{"compound": "rhombohedral Cd2HgBe2Te5", "space_group": "R3m", "method": "vdW-DF-cx", "remark": "doubtful: it includes the strain energy of another functional's geometry", "formation energy [eV/atom]": -0.2}
{"compound": "rhombohedral ordered Cd0.6Hg0.4Te", "space_group": "R3m", "method": "GGA-PBEsol", "elastic constant C44 [GPa]": 12.21, "Poisson's ratio (Hill average)": 0.348, "longitudinal speed of sound in a polycrystal [km/s]": 3.008, "transverse speed of sound in a polycrystal [km/s]": 1.451, "elastic Debye temperature [K]": 149.5}
{"compound": "tetragonal B3N2As", "space_group": "I-4m2", "system": "uniaxially strained by +2.25% along [110], zero transverse strain", "method": "SCAN", "calculated smallest direct gap [eV]": 1.363}
{"compound": "trigonal InGaAsSb", "space_group": "P3m1", "method": "SCAN+rVV10", "volume [Å³/atom]": 28}
{"compound": "LiMgZn3Al", "space_group": "R3m", "method": "MACE-MPA-0 (machine-learned potential)", "volume [Å³/atom]": 17}
{"compound": "cubic MgYScIn", "space_group": "F-43m", "method": "GGA-PBEsol", "phonon-limited resistivity at 300 K [μΩ cm]": 34}
{"compound": "tetragonal Mg5CdZn4Sn2", "space_group": "I4/mmm", "system": "+2.4% (001) biaxial strain, out-of-plane dimension fixed", "method": "r2SCAN meta-GGA", "lowest optical phonon at the zone centre (negative if imaginary) [cm⁻¹]": 17.57}
{"compound": "cubic PdV", "space_group": "Pm-3m", "method": "r2SCAN meta-GGA", "remark": "doubtful", "mean Fermi velocity [10⁵ m/s]": 3.483, "spin polarisation near the Fermi level [%]": 43.56}
{"compound": "monoclinic BeCdHgTe3", "space_group": "Cm", "method": "r2SCAN meta-GGA", "volume [Å³/atom]": 31}
{"compound": "tetragonal LaZnGa", "space_group": "P4/nmm", "method": "HISS", "density of states within about 0.2 eV of the Fermi level [states/eV per atom]": 0.553}
{"compound": "NiCuTe", "space_group": "F-43m", "system": "-2% biaxial strain in the (001) plane", "method": "r2SCAN meta-GGA", "remark": "without LO-TO splitting", "highest zone-center phonon frequency [cm-1]": 224}
{"compound": "Ba2Sr2AsSbBr2", "space_group": "P2/m", "method": "B1WC", "energy of mixing from Sr4AsSbBr2 and Ba4AsSbBr2 in the P2/m structure [meV/atom]": 17.03}